{"compound": "cyclo[C(CHC)CHCHCHCH] adsorbed on Ru(0001)", "method": "r²SCAN+rVV10//rev-vdW-DF2", "remark": "the same calculation in rev-vdW-DF2 missed its lab check", "E_f (vs. CH4(g), H2(g)) [eV]": 6.29}